Computed values

When Cr3FeCo4 (I4/mmm) (+3% biaxial strain in the (001) plane) is calculated with GGA-PBEsol (remark: doubtful), the V/N is 10.8 Å^3/atom.